HSE06 (partly with r2SCAN force constants) + T-matrix and Boltzmann transport run on bixbyite In2O3 (Ia-3), B on O's site, charge +5, B relaxed off the site, like an interstitial beside a vacancy, no free-carrier scattering, 1e20 defects/cm³ (remark: the same calculation in r2SCAN missed its lab check on dopants that give free carriers; the defect's scattering is probably a little low) finished: mean phonon-defect scattering rate at 0.5 THz (force-constant perturbation only) = 0.35 ns⁻¹, mean phonon-defect scattering rate at 1 THz (force-constant perturbation only) = 5.9 ns⁻¹, mean phonon-defect scattering rate at 1.5 THz (force-constant perturbation only) = 32 ns⁻¹, mean phonon-defect scattering rate at 2 THz (force-constant perturbation only) = 120 ns⁻¹, mean phonon-defect scattering rate at 3 THz (force-constant perturbation only) = 210 ns⁻¹, mean phonon-defect scattering rate at 4 THz (force-constant perturbation only) = 180 ns⁻¹
HSE06 (partly with r2SCAN force constants) + T-matrix and Boltzmann transport run on zinc-blende InAs (F-43m), La on In's site, neutral, 1e20 defects/cm³ (remark: the same calculation in r2SCAN missed its lab check; from a small supercell, whose images affect the defect strongly) finished: mean phonon-defect scattering rate at 0.5 THz (force-constant perturbation only) = 0.65 ns⁻¹, mean phonon-defect scattering rate at 1 THz (force-constant perturbation only) = 94 ns⁻¹, mean phonon-defect scattering rate at 1.5 THz (force-constant perturbation only) = 83 ns⁻¹, mean phonon-defect scattering rate at 2 THz (force-constant perturbation only) = 38 ns⁻¹
r2SCAN + T-matrix and Boltzmann transport run on Ge-I, phosphorus in an interstitial position (P_i), [defect] = 1×10²⁰ cm⁻³, q = -1, ignoring scattering from mobile carriers (remark: this method missed its lab check on dopants that give free carriers; rough, as its electronic state depends on the k-points; rough, as an atom is too loosely held to be harmonic; sensitive to a small gap between the defect's levels) finished: mean phonon-defect scattering rate at 0.5 THz (force-constant perturbation only) = 0.056 ns⁻¹, mean phonon-defect scattering rate at 1 THz (force-constant perturbation only) = 1.2 ns⁻¹, mean phonon-defect scattering rate at 1.5 THz (force-constant perturbation only) = 32 ns⁻¹, mean phonon-defect scattering rate at 2 THz (force-constant perturbation only) = 100 ns⁻¹, mean phonon-defect scattering rate at 3 THz (force-constant perturbation only) = 72 ns⁻¹, mean phonon-defect scattering rate at 4 THz (force-constant perturbation only) = 40 ns⁻¹
HSE06 (partly with r2SCAN force constants) + T-matrix and Boltzmann transport run on hexagonal InN, indium-site vanadium, [defect] = 1×10²⁰ cm⁻³, q = +2, ignoring scattering from mobile carriers (remark: the same calculation in r2SCAN missed its lab check on dopants that give free carriers; the defect's scattering is probably a little low; the change in the bonds probably reaches beyond the atoms calculated; from a small supercell, whose images affect the defect strongly) finished: mean phonon-defect scattering rate at 0.5 THz (force-constant perturbation only) = 0.0086 ns⁻¹, mean phonon-defect scattering rate at 1 THz (force-constant perturbation only) = 0.17 ns⁻¹, mean phonon-defect scattering rate at 1.5 THz (force-constant perturbation only) = 1.1 ns⁻¹, mean phonon-defect scattering rate at 2 THz (force-constant perturbation only) = 4.8 ns⁻¹, mean phonon-defect scattering rate at 3 THz (force-constant perturbation only) = 42 ns⁻¹, mean phonon-defect scattering rate at 4 THz (force-constant perturbation only) = 66 ns⁻¹
PBEsol (partly with r2SCAN force constants) + T-matrix and Boltzmann transport run on β-Ga2O3 (C2/m), Bi on Ga's site, octahedral Ga site, neutral, 1e20 defects/cm³ (remark: the same calculation in r2SCAN missed its lab check; the longest shear waves are probably too slow) finished: mean phonon-defect scattering rate at 1 THz (force-constant perturbation only) = 1.2 ns⁻¹
HSE06 (partly with r2SCAN force constants) + T-matrix and Boltzmann transport run on 4H-SiC, carbon-site aluminum (Al_C), 4H, hexagonal C site, q=+4, 1 unpaired e⁻, Al in a vacancy–interstitial-like position, 1·10²⁰ defects per cm³, free-carrier scattering neglected (remark: the same calculation in r2SCAN missed its lab check on dopants that give free carriers; the defect's scattering is probably a little low; leaves out scattering by the defect's spin or reorientation; rough, as its electronic state depends on the k-points) finished: mean phonon-defect scattering rate at 2 THz (force-constant perturbation only) = 2.6 ns⁻¹, mean phonon-defect scattering rate at 3 THz (force-constant perturbation only) = 22 ns⁻¹, mean phonon-defect scattering rate at 4 THz (force-constant perturbation only) = 140 ns⁻¹, mean phonon-defect scattering rate at 6 THz (force-constant perturbation only) = 310 ns⁻¹, mean phonon-defect scattering rate at 8 THz (force-constant perturbation only) = 200 ns⁻¹, mean phonon-defect scattering rate at 12 THz (force-constant perturbation only) = 200 ns⁻¹
PBEsol (partly with r2SCAN force constants) + T-matrix and Boltzmann transport run on cubic BAs (F-43m), interstitial Fe, charge +1, 3 unpaired electrons, no free-carrier scattering, 1e20 defects/cm³ (remark: the same calculation in r2SCAN missed its lab check on dopants that give free carriers; leaves out scattering by the defect's spin or reorientation; rough, as its electronic state depends on the k-points; sensitive to a small gap between the defect's levels) finished: mean phonon-defect scattering rate at 1.5 THz (force-constant perturbation only) = 0.15 ns⁻¹, mean phonon-defect scattering rate at 2 THz (force-constant perturbation only) = 0.56 ns⁻¹, mean phonon-defect scattering rate at 3 THz (force-constant perturbation only) = 5.0 ns⁻¹, mean phonon-defect scattering rate at 4 THz (force-constant perturbation only) = 57 ns⁻¹, mean phonon-defect scattering rate at 6 THz (force-constant perturbation only) = 66 ns⁻¹, mean phonon-defect scattering rate at 8 THz (force-constant perturbation only) = 63 ns⁻¹
r2SCAN + T-matrix and Boltzmann transport run on ZnInGaO4 (zinc indium gallium oxide) (R3m, no. 160), gallium-site hafnium (Hf_Ga), ordered model, q = +1, n_def = 1×10²⁰ cm⁻³, without phonon-carrier scattering (remark: this method missed its lab check on dopants that give free carriers; the defect's scattering is probably a little low; the real, disordered material conducts heat much less well) finished: mean phonon-defect scattering rate at 4 THz (force-constant perturbation only) = 21 ns⁻¹
HSE06 (partly with r2SCAN force constants) + T-matrix and Boltzmann transport run on B3 AlAs, phosphorus in an interstitial position (P_i), [defect] = 1×10²⁰ cm⁻³, q = -1, ignoring scattering from mobile carriers (remark: the same calculation in r2SCAN missed its lab check on dopants that give free carriers; the defect's scattering is probably a little low; from a small supercell, whose images affect the defect strongly) finished: mean phonon-defect scattering rate at 0.5 THz (force-constant perturbation only) = 0.075 ns⁻¹, mean phonon-defect scattering rate at 1 THz (force-constant perturbation only) = 1.6 ns⁻¹, mean phonon-defect scattering rate at 1.5 THz (force-constant perturbation only) = 14 ns⁻¹, mean phonon-defect scattering rate at 2 THz (force-constant perturbation only) = 91 ns⁻¹, mean phonon-defect scattering rate at 3 THz (force-constant perturbation only) = 88 ns⁻¹, mean phonon-defect scattering rate at 4 THz (force-constant perturbation only) = 76 ns⁻¹
PBEsol (partly with r2SCAN force constants) + T-matrix and Boltzmann transport run on cubic BN, boron-site lanthanum (La_B), [defect] = 1×10²⁰ cm⁻³, q = +2, ignoring scattering from mobile carriers (remark: the same calculation in r2SCAN missed its lab check on dopants that give free carriers; the defect's scattering is probably a little low; from a small supercell, whose images affect the defect strongly) finished: mean phonon-defect scattering rate at 3 THz (force-constant perturbation only) = 0.31 ns⁻¹, mean phonon-defect scattering rate at 4 THz (force-constant perturbation only) = 1.0 ns⁻¹, mean phonon-defect scattering rate at 6 THz (force-constant perturbation only) = 6.3 ns⁻¹, mean phonon-defect scattering rate at 8 THz (force-constant perturbation only) = 27 ns⁻¹, mean phonon-defect scattering rate at 12 THz (force-constant perturbation only) = 210 ns⁻¹, mean phonon-defect scattering rate at 16 THz (force-constant perturbation only) = 160 ns⁻¹
r2SCAN + T-matrix and Boltzmann transport run on wurtzite AlN (P63mc), interstitial P, charge +5, no free-carrier scattering, 1e20 defects/cm³ (remark: this method missed its lab check on dopants that give free carriers; the defect's scattering is probably a little low; its structure depends on the supercell's size) finished: mean phonon-defect scattering rate at 2 THz (force-constant perturbation only) = 1.3 ns⁻¹, mean phonon-defect scattering rate at 3 THz (force-constant perturbation only) = 8.7 ns⁻¹, mean phonon-defect scattering rate at 4 THz (force-constant perturbation only) = 38 ns⁻¹, mean phonon-defect scattering rate at 6 THz (force-constant perturbation only) = 200 ns⁻¹, mean phonon-defect scattering rate at 8 THz (force-constant perturbation only) = 270 ns⁻¹, mean phonon-defect scattering rate at 12 THz (force-constant perturbation only) = 370 ns⁻¹
HSE06 (partly with r2SCAN force constants) + T-matrix and Boltzmann transport run on zinc-blende InP (F-43m), B on P's site, neutral, 2 unpaired electrons, 1e20 defects/cm³ (remark: the same calculation in r2SCAN missed its lab check; leaves out scattering by the defect's spin or reorientation; rough, as its electronic state depends on the k-points) finished: mean phonon-defect scattering rate at 0.5 THz (force-constant perturbation only) = 10 ns⁻¹, mean phonon-defect scattering rate at 1 THz (force-constant perturbation only) = 71 ns⁻¹, mean phonon-defect scattering rate at 1.5 THz (force-constant perturbation only) = 35 ns⁻¹, mean phonon-defect scattering rate at 2 THz (force-constant perturbation only) = 46 ns⁻¹, mean phonon-defect scattering rate at 3 THz (force-constant perturbation only) = 51 ns⁻¹
PBEsol (partly with r2SCAN force constants) + T-matrix and Boltzmann transport run on wurtzite GaN (P63mc), interstitial Al, charge +1, no free-carrier scattering, 1e20 defects/cm³ (remark: the same calculation in r2SCAN missed its lab check on dopants that give free carriers; the defect's scattering is probably a little low; rough, as an atom is too loosely held to be harmonic) finished: mean phonon-defect scattering rate at 1 THz (force-constant perturbation only) = 0.40 ns⁻¹, mean phonon-defect scattering rate at 1.5 THz (force-constant perturbation only) = 26 ns⁻¹, mean phonon-defect scattering rate at 2 THz (force-constant perturbation only) = 45 ns⁻¹, mean phonon-defect scattering rate at 3 THz (force-constant perturbation only) = 16 ns⁻¹, mean phonon-defect scattering rate at 4 THz (force-constant perturbation only) = 69 ns⁻¹, mean phonon-defect scattering rate at 6 THz (force-constant perturbation only) = 99 ns⁻¹
r2SCAN + T-matrix and Boltzmann transport run on C (Fd-3m), interstitial Li, neutral, 1 unpaired electron, 1e20 defects/cm³ (remark: this method missed its lab check; leaves out scattering by the defect's spin or reorientation) finished: mean phonon-defect scattering rate at 4 THz (force-constant perturbation only) = 0.12 ns⁻¹, mean phonon-defect scattering rate at 6 THz (force-constant perturbation only) = 0.66 ns⁻¹, mean phonon-defect scattering rate at 8 THz (force-constant perturbation only) = 2.3 ns⁻¹, mean phonon-defect scattering rate at 12 THz (force-constant perturbation only) = 16 ns⁻¹, mean phonon-defect scattering rate at 16 THz (force-constant perturbation only) = 66 ns⁻¹, mean phonon-defect scattering rate at 24 THz (force-constant perturbation only) = 89 ns⁻¹
PBEsol (partly with r2SCAN force constants) + T-matrix and Boltzmann transport run on ZB GaAs, cobalt in an interstitial position (Co_i), 1 × 10^20 defects per cm^3, each with charge +1 and 2 unpaired electrons, no phonon scattering by free carriers (remark: the same calculation in r2SCAN missed its lab check on dopants that give free carriers; the defect's scattering is probably a little low; leaves out scattering by the defect's spin or reorientation) finished: mean phonon-defect scattering rate at 0.5 THz (force-constant perturbation only) = 0.023 ns⁻¹, mean phonon-defect scattering rate at 1 THz (force-constant perturbation only) = 0.56 ns⁻¹, mean phonon-defect scattering rate at 1.5 THz (force-constant perturbation only) = 7.9 ns⁻¹, mean phonon-defect scattering rate at 2 THz (force-constant perturbation only) = 46 ns⁻¹, mean phonon-defect scattering rate at 3 THz (force-constant perturbation only) = 32 ns⁻¹, mean phonon-defect scattering rate at 4 THz (force-constant perturbation only) = 10 ns⁻¹
r2SCAN + T-matrix and Boltzmann transport run on α-Al2O3 (R-3c, no. 167), aluminum-site tantalum (Ta_Al), defect conc. 1E20/cm³, zero charge, 2 unpaired e⁻ (remark: this method missed its lab check; leaves out scattering by the defect's spin or reorientation) finished: mean phonon-defect scattering rate at 2 THz (force-constant perturbation only) = 2.9 ns⁻¹, mean phonon-defect scattering rate at 3 THz (force-constant perturbation only) = 19 ns⁻¹, mean phonon-defect scattering rate at 4 THz (force-constant perturbation only) = 74 ns⁻¹, mean phonon-defect scattering rate at 6 THz (force-constant perturbation only) = 180 ns⁻¹, mean phonon-defect scattering rate at 8 THz (force-constant perturbation only) = 120 ns⁻¹, mean phonon-defect scattering rate at 12 THz (force-constant perturbation only) = 140 ns⁻¹